At the hybrid DFT (HSE06) level, MgCd2Se3 in Imm2 shows a calculated E_g^dir of 2.131 eV. According to PET-OMAD-S (machine-learned potential), Ba2CaMgGe2 in Pmc21 has a polycrystalline transverse sound velocity of 2.166 km s⁻¹ and a θ_D from elastic constants of 230.6 K. At the v2-sregTM level, a neutral Xe interstitial in Ga2AlTe3 in C2/m (36-atom cell) shows a calculated max. energy gap near E_F of 0.734 eV and a calculated energy gap between occupied and unoccupied states of 0.734 eV. At the BEEF-vdW level, Ti substituting for V in FeV2O4 in Fd-3m (1 in 8) (remark: doubtful: it includes the strain energy of another functional's geometry) shows an energy of substitution of -1.64 eV.